First-principles data

- NO adlayer on Mo/Si-terminated t-MoSi<sub>2</sub>(110), 1.25 nm² of surface per periodic cell: RPBE//rev-vdW-DF2 (remark: not checked against measurements) mean adsorption energy per adsorbate at 2.4 per nm² (negative values mean binding) -2.37 eV, mean adsorption energy per adsorbate at 5.6 per nm² (negative values mean binding) -2.00 eV, mean adsorption energy per adsorbate at 8.0 per nm² (negative values mean binding) -1.70 eV, mean adsorption energy per adsorbate at 8.8 per nm² (negative values mean binding) -1.56 eV, mean adsorption energy per adsorbate at 9.6 per nm² (negative values mean binding) -1.45 eV
- adlayer of tmeda on Ni(111), 0.85 nm² cell, tmeda: tetramethylethylenediamine: rev-vdW-DF2 (remark: not checked against measurements) mean adsorption energy per adsorbate at 1.2 per nm² (negative values mean binding) -1.58 eV, mean adsorption energy per adsorbate at 2.4 per nm² (negative values mean binding) -1.07 eV
- an adlayer of CO on Al/Sc-terminated Al3Sc(111), 1.16 nm² cell: r²SCAN+rVV10//rev-vdW-DF2 (remark: not checked against measurements; the surface itself rearranges; at best metastable in rev-vdW-DF2; lies above a mixture of thinner and denser layers in rev-vdW-DF2) mean adsorption energy per adsorbate at 11.2 per nm² (negative values mean binding) -0.81 eV
- AlF adsorbed on Al/Ni-terminated NiAl(110), 0.94 nm² of surface per periodic cell: RPBE//rev-vdW-DF2 (remark: not checked against measurements) mean adsorption energy per adsorbate at 1.1 per nm² (negative values mean binding) -1.91 eV, mean adsorption energy per adsorbate at 8.5 per nm² (negative values mean binding) -2.04 eV, mean adsorption energy per adsorbate at 9.6 per nm² (negative values mean binding) -2.00 eV, mean adsorption energy per adsorbate at 10.7 per nm² (negative values mean binding) -1.96 eV
- adlayer of N(CH3)3 on Al-terminated D023-ZrAl3(110), 1.47 nm² of surface per periodic cell: r²SCAN+rVV10//rev-vdW-DF2 (remark: not checked against measurements) mean adsorption energy per adsorbate at 0.7 per nm² (negative values mean binding) -1.26 eV, mean adsorption energy per adsorbate at 1.4 per nm² (negative values mean binding) -1.19 eV, mean adsorption energy per adsorbate at 2.0 per nm² (negative values mean binding) -1.11 eV, mean adsorption energy per adsorbate at 2.7 per nm² (negative values mean binding) -1.01 eV
- NO overlayer on Rh(111), 1.01 nm² of surface per periodic cell: rev-vdW-DF2 (remark: lies above a mixture of thinner and denser layers in rev-vdW-DF2) mean adsorption energy per adsorbate at 13.9 per nm² (negative values mean binding) -2.07 eV
- NO adsorbed on Ni/Si-terminated NiSi(111), 1.16 nm² of surface per periodic cell: r²SCAN+rVV10//rev-vdW-DF2 (remark: not checked against measurements; the surface itself rearranges; may be too high, as it was run without spin) mean adsorption energy per adsorbate at 3.5 per nm² (negative values mean binding) -2.95 eV, mean adsorption energy per adsorbate at 4.3 per nm² (negative values mean binding) -2.92 eV, mean adsorption energy per adsorbate at 5.2 per nm² (negative values mean binding) -2.70 eV, mean adsorption energy per adsorbate at 6.9 per nm² (negative values mean binding) -2.39 eV, mean adsorption energy per adsorbate at 8.6 per nm² (negative values mean binding) -2.12 eV
- CH<sub>3</sub> adsorbed on Si/Ti-terminated Ti<sub>5</sub>Si<sub>3</sub>(0001), 1.44 nm² of surface per periodic cell: RPBE//rev-vdW-DF2 (remark: not checked against measurements; its magnetic state may differ from rev-vdW-DF2's) mean adsorption energy per adsorbate at 2.8 per nm² (negative values mean binding) -2.20 eV, mean adsorption energy per adsorbate at 4.2 per nm² (negative values mean binding) -1.88 eV, mean adsorption energy per adsorbate at 9.7 per nm² (negative values mean binding) -1.19 eV